optB86b-vdW on r2SCAN geometries gives Sb dissolved in RhAl (rhodium aluminide) in Pm-3m (Δμ_i ≤ 0 and vacancy E_f ≥ 0 as the only bounds on the rich limits, no limits from other compounds) (remark: the same calculation in r2SCAN missed its lab check; may not be converged with the cell's size; this route is in doubt) an equilibrium activation energy of diffusion by Rh vacancies, from its most stable site (Rh-rich) of 8.52 eV and an equilibrium activation energy of diffusion by Rh vacancies, from its most stable site (Al-rich) of 3.33 eV.